Calculated properties

Be2Ru2Th (Fddd, no. 70) | r2SCAN meta-GGA | computed E_gap: 0.00 eV
SnMgCa3Te5 (R3m, no. 160) | G0W0 with spin-orbit coupling | computed E_gap: 1.95 eV
Al4ZnPtAs4 (I-4, no. 82) | DD-r2SCANH with spin-orbit coupling | computed E_gap: 1.27 eV
CuI (Cmcm, no. 63) | optB86b-vdW | computed E_gap: 1.55 eV [experiment: CuI (sphalerite, F-43m): band gap 2.95 eV (298 K, direct)]